DFT results

Cs2PtBr2F4 (I4/mmm) | r²SCAN+rVV10 | field gradient Vzz (Cs): 7.96 ×10²¹ V/m² | field gradient's asymmetry (Cs): 0.00 | quadrupole coupling size (Cs): 0.660 MHz | highest NQR line (Cs): 0.141 MHz | field gradient Vzz (Br): 55.5 ×10²¹ V/m² | field gradient's asymmetry (Br): 0.00